Simulation summary

Within DFT (LDA), the (112̄0) RuPt surface (P6̄m2, hexagonal) (6.8 Å film) (remark: doubtful: it includes the strain energy of another functional's geometry) is found to have an E_surf of 2.87 J/m^2. The (110) surface of HfZrC2 (P4/mmm) (7.0 Å film) was studied in DFT-PBE, where its E_surf equals 1.70 J/m^2. Within optB88-vdW, the (100) orthorhombic TaNi₃ surface (8.5 Å film) (remark: doubtful: it includes the strain energy of another functional's geometry) is found to have an E_surf of 2.50 J/m^2. Within DFT-PBEsol, the (010) surface of TiMo2S4 (C2/m) (4.7 Å film) is found to have an E_surf of 1.14 J/m^2.